{"compound": "Cd2ZnS3", "space_group": "Imm2, no. 44", "method": "r2SCAN", "lattice thermal conductivity along the a axis at room temperature from the Boltzmann transport equation with r2SCAN [W m-1 K-1]": 10.99, "phonon thermal conductivity along b at room temperature from r²SCAN Boltzmann transport calculations [W m-1 K-1]": 9.30, "lattice contribution to the c-axis thermal conductivity at room temperature from Boltzmann transport theory at the r2SCAN level [W m-1 K-1]": 10.16, "Λ_50 at room temperature (phonon BTE, r2SCAN) [nm]": 162.3, "r2SCAN-BTE orientationally averaged lattice thermal conductivity at room temperature in the isotopically pure limit [W m-1 K-1]": 10.61, "Γ_4ph/Γ_total of heat-carrying phonons at room temperature (r2SCAN, BTE) [%]": 24.3}
{"compound": "AgZn2BO4", "space_group": "I-42m, no. 121", "method": "r2SCAN", "lattice thermal conductivity along the a axis at room temperature from the Boltzmann transport equation with r2SCAN [W m-1 K-1]": 7.25, "phonon thermal conductivity along b at room temperature from r²SCAN Boltzmann transport calculations [W m-1 K-1]": 7.25, "lattice contribution to the c-axis thermal conductivity at room temperature from Boltzmann transport theory at the r2SCAN level [W m-1 K-1]": 5.29, "Λ_50 at room temperature (phonon BTE, r2SCAN) [nm]": 38.9, "r2SCAN-BTE orientationally averaged lattice thermal conductivity at room temperature in the isotopically pure limit [W m-1 K-1]": 6.76, "Γ_4ph/Γ_total of heat-carrying phonons at room temperature (r2SCAN, BTE) [%]": 13.7}
{"compound": "ZnInSbSe", "space_group": "R3m", "method": "r²SCAN+rVV10", "remark": "without scattering by electrons", "lattice thermal conductivity along the a axis at room temperature from the Boltzmann transport equation with r2SCAN [W m-1 K-1]": 3.78, "phonon thermal conductivity along b at room temperature from r²SCAN Boltzmann transport calculations [W m-1 K-1]": 3.78, "lattice contribution to the c-axis thermal conductivity at room temperature from Boltzmann transport theory at the r2SCAN level [W m-1 K-1]": 3.79, "r2SCAN-BTE orientationally averaged lattice thermal conductivity at room temperature in the isotopically pure limit [W m-1 K-1]": 3.80, "LTC in the direction of easiest heat flow at room temperature from the phonon Boltzmann equation at the r2SCAN level [W m-1 K-1]": 3.79}
{"compound": "LiCuIn2Te4", "space_group": "I-4", "method": "r2SCAN", "lattice thermal conductivity along the a axis at room temperature from the Boltzmann transport equation with r2SCAN [W m-1 K-1]": 5.82, "phonon thermal conductivity along b at room temperature from r²SCAN Boltzmann transport calculations [W m-1 K-1]": 5.82, "lattice contribution to the c-axis thermal conductivity at room temperature from Boltzmann transport theory at the r2SCAN level [W m-1 K-1]": 6.04, "Λ_50 at room temperature (phonon BTE, r2SCAN) [nm]": 164.4, "r2SCAN-BTE orientationally averaged lattice thermal conductivity at room temperature in the isotopically pure limit [W m-1 K-1]": 5.97, "Γ_4ph/Γ_total of heat-carrying phonons at room temperature (r2SCAN, BTE) [%]": 19.3}
{"compound": "tantalum pentoxide", "space_group": "Pmmn, no. 59", "experiment": "Ta2O5 (phase not stated): thermal conductivity 0.2 W/(m K) (thin film coating, photothermal displacement)", "method": "r2SCAN", "lattice thermal conductivity along the a axis at room temperature from the Boltzmann transport equation with r2SCAN [W m-1 K-1]": 10.15, "phonon thermal conductivity along b at room temperature from r²SCAN Boltzmann transport calculations [W m-1 K-1]": 4.78, "lattice contribution to the c-axis thermal conductivity at room temperature from Boltzmann transport theory at the r2SCAN level [W m-1 K-1]": 17.62, "r2SCAN-BTE orientationally averaged lattice thermal conductivity at room temperature in the isotopically pure limit [W m-1 K-1]": 10.86, "Γ_4ph/Γ_total of heat-carrying phonons at room temperature (r2SCAN, BTE) [%]": 10.3, "LTC in the direction of easiest heat flow at room temperature from the phonon Boltzmann equation at the r2SCAN level [W m-1 K-1]": 17.62}
{"compound": "La4O4Se2S", "space_group": "Amm2, no. 38", "method": "r2SCAN", "lattice thermal conductivity along the a axis at room temperature from the Boltzmann transport equation with r2SCAN [W m-1 K-1]": 3.98, "phonon thermal conductivity along b at room temperature from r²SCAN Boltzmann transport calculations [W m-1 K-1]": 5.61, "lattice contribution to the c-axis thermal conductivity at room temperature from Boltzmann transport theory at the r2SCAN level [W m-1 K-1]": 2.16, "Λ_50 at room temperature (phonon BTE, r2SCAN) [nm]": 13.9, "r2SCAN-BTE orientationally averaged lattice thermal conductivity at room temperature in the isotopically pure limit [W m-1 K-1]": 3.94, "Γ_4ph/Γ_total of heat-carrying phonons at room temperature (r2SCAN, BTE) [%]": 6.4}
{"compound": "Li2BaSiTe4", "space_group": "I-42m, no. 121", "method": "r2SCAN", "lattice thermal conductivity along the a axis at room temperature from the Boltzmann transport equation with r2SCAN [W m-1 K-1]": 2.10, "phonon thermal conductivity along b at room temperature from r²SCAN Boltzmann transport calculations [W m-1 K-1]": 2.10, "lattice contribution to the c-axis thermal conductivity at room temperature from Boltzmann transport theory at the r2SCAN level [W m-1 K-1]": 1.60, "Λ_50 at room temperature (phonon BTE, r2SCAN) [nm]": 20.7, "r2SCAN-BTE orientationally averaged lattice thermal conductivity at room temperature in the isotopically pure limit [W m-1 K-1]": 1.97, "Γ_4ph/Γ_total of heat-carrying phonons at room temperature (r2SCAN, BTE) [%]": 11.6}
{"compound": "GaGeO3", "space_group": "P-31m, no. 162", "method": "r2SCAN", "lattice thermal conductivity along the a axis at room temperature from the Boltzmann transport equation with r2SCAN [W m-1 K-1]": 30.02, "phonon thermal conductivity along b at room temperature from r²SCAN Boltzmann transport calculations [W m-1 K-1]": 30.02, "lattice contribution to the c-axis thermal conductivity at room temperature from Boltzmann transport theory at the r2SCAN level [W m-1 K-1]": 20.09, "Λ_50 at room temperature (phonon BTE, r2SCAN) [nm]": 184.5, "r2SCAN-BTE orientationally averaged lattice thermal conductivity at room temperature in the isotopically pure limit [W m-1 K-1]": 27.24, "Γ_4ph/Γ_total of heat-carrying phonons at room temperature (r2SCAN, BTE) [%]": 3.0}
{"compound": "La5AlSi2O13", "space_group": "Pm, no. 6", "method": "r2SCAN", "lattice thermal conductivity along the a axis at room temperature from the Boltzmann transport equation with r2SCAN [W m-1 K-1]": 1.53, "phonon thermal conductivity along b at room temperature from r²SCAN Boltzmann transport calculations [W m-1 K-1]": 1.35, "lattice contribution to the c-axis thermal conductivity at room temperature from Boltzmann transport theory at the r2SCAN level [W m-1 K-1]": 1.50, "Λ_50 at room temperature (phonon BTE, r2SCAN) [nm]": 21.4, "r2SCAN-BTE orientationally averaged lattice thermal conductivity at room temperature in the isotopically pure limit [W m-1 K-1]": 1.45, "Γ_4ph/Γ_total of heat-carrying phonons at room temperature (r2SCAN, BTE) [%]": 14.7}
{"compound": "Cd2MoO4(SeO3)", "space_group": "P21, no. 4", "method": "r2SCAN", "lattice thermal conductivity along the a axis at room temperature from the Boltzmann transport equation with r2SCAN [W m-1 K-1]": 0.87, "phonon thermal conductivity along b at room temperature from r²SCAN Boltzmann transport calculations [W m-1 K-1]": 0.77, "lattice contribution to the c-axis thermal conductivity at room temperature from Boltzmann transport theory at the r2SCAN level [W m-1 K-1]": 0.92, "Λ_50 at room temperature (phonon BTE, r2SCAN) [nm]": 11.6, "r2SCAN-BTE orientationally averaged lattice thermal conductivity at room temperature in the isotopically pure limit [W m-1 K-1]": 0.86, "Γ_4ph/Γ_total of heat-carrying phonons at room temperature (r2SCAN, BTE) [%]": 27.8}
{"compound": "NaGaSi2O6", "space_group": "C2/c", "method": "r2SCAN", "lattice thermal conductivity along the a axis at room temperature from the Boltzmann transport equation with r2SCAN [W m-1 K-1]": 6.10, "phonon thermal conductivity along b at room temperature from r²SCAN Boltzmann transport calculations [W m-1 K-1]": 6.11, "lattice contribution to the c-axis thermal conductivity at room temperature from Boltzmann transport theory at the r2SCAN level [W m-1 K-1]": 9.35, "Λ_50 at room temperature (phonon BTE, r2SCAN) [nm]": 32.0, "r2SCAN-BTE orientationally averaged lattice thermal conductivity at room temperature in the isotopically pure limit [W m-1 K-1]": 7.29, "Γ_4ph/Γ_total of heat-carrying phonons at room temperature (r2SCAN, BTE) [%]": 7.0}
{"compound": "Cs2AgTaTe4", "space_group": "Fddd, no. 70", "method": "r²SCAN+rVV10", "lattice thermal conductivity along the a axis at room temperature from the Boltzmann transport equation with r2SCAN [W m-1 K-1]": 0.68, "phonon thermal conductivity along b at room temperature from r²SCAN Boltzmann transport calculations [W m-1 K-1]": 0.38, "lattice contribution to the c-axis thermal conductivity at room temperature from Boltzmann transport theory at the r2SCAN level [W m-1 K-1]": 0.24, "Λ_50 at room temperature (phonon BTE, r2SCAN) [nm]": 14.3, "r2SCAN-BTE orientationally averaged lattice thermal conductivity at room temperature in the isotopically pure limit [W m-1 K-1]": 0.43, "Γ_4ph/Γ_total of heat-carrying phonons at room temperature (r2SCAN, BTE) [%]": 15.0}
{"compound": "ScAsTe", "space_group": "Pnma, no. 62", "method": "r2SCAN", "lattice thermal conductivity along the a axis at room temperature from the Boltzmann transport equation with r2SCAN [W m-1 K-1]": 4.34, "phonon thermal conductivity along b at room temperature from r²SCAN Boltzmann transport calculations [W m-1 K-1]": 5.76, "lattice contribution to the c-axis thermal conductivity at room temperature from Boltzmann transport theory at the r2SCAN level [W m-1 K-1]": 3.39, "Λ_50 at room temperature (phonon BTE, r2SCAN) [nm]": 27.4, "r2SCAN-BTE orientationally averaged lattice thermal conductivity at room temperature in the isotopically pure limit [W m-1 K-1]": 4.55, "Γ_4ph/Γ_total of heat-carrying phonons at room temperature (r2SCAN, BTE) [%]": 4.1}
{"compound": "stannite Cu2CdSiTe4", "method": "r2SCAN", "lattice thermal conductivity along the a axis at room temperature from the Boltzmann transport equation with r2SCAN [W m-1 K-1]": 5.29, "phonon thermal conductivity along b at room temperature from r²SCAN Boltzmann transport calculations [W m-1 K-1]": 5.29, "lattice contribution to the c-axis thermal conductivity at room temperature from Boltzmann transport theory at the r2SCAN level [W m-1 K-1]": 4.12, "Λ_50 at room temperature (phonon BTE, r2SCAN) [nm]": 117.3, "r2SCAN-BTE orientationally averaged lattice thermal conductivity at room temperature in the isotopically pure limit [W m-1 K-1]": 4.98, "Γ_4ph/Γ_total of heat-carrying phonons at room temperature (r2SCAN, BTE) [%]": 16.9}
{"compound": "CuPt-ordered GaAlAs2", "space_group": "R3m", "experiment": "Al0.5Ga0.5As (alloy, F-43m): thermal conductivity 11 W/(m K) (alloy)", "method": "r2SCAN", "lattice thermal conductivity along the a axis at room temperature from the Boltzmann transport equation with r2SCAN [W m-1 K-1]": 46.25, "phonon thermal conductivity along b at room temperature from r²SCAN Boltzmann transport calculations [W m-1 K-1]": 46.25, "lattice contribution to the c-axis thermal conductivity at room temperature from Boltzmann transport theory at the r2SCAN level [W m-1 K-1]": 39.22, "Λ_50 at room temperature (phonon BTE, r2SCAN) [nm]": 189.8, "r2SCAN-BTE orientationally averaged lattice thermal conductivity at room temperature in the isotopically pure limit [W m-1 K-1]": 44.79, "Γ_4ph/Γ_total of heat-carrying phonons at room temperature (r2SCAN, BTE) [%]": 10.0}
{"compound": "Cd4BeTe5", "space_group": "I-4, no. 82", "method": "r2SCAN", "lattice thermal conductivity along the a axis at room temperature from the Boltzmann transport equation with r2SCAN [W m-1 K-1]": 4.08, "phonon thermal conductivity along b at room temperature from r²SCAN Boltzmann transport calculations [W m-1 K-1]": 4.08, "lattice contribution to the c-axis thermal conductivity at room temperature from Boltzmann transport theory at the r2SCAN level [W m-1 K-1]": 3.54, "Λ_50 at room temperature (phonon BTE, r2SCAN) [nm]": 183.0, "r2SCAN-BTE orientationally averaged lattice thermal conductivity at room temperature in the isotopically pure limit [W m-1 K-1]": 3.95, "Γ_4ph/Γ_total of heat-carrying phonons at room temperature (r2SCAN, BTE) [%]": 16.2}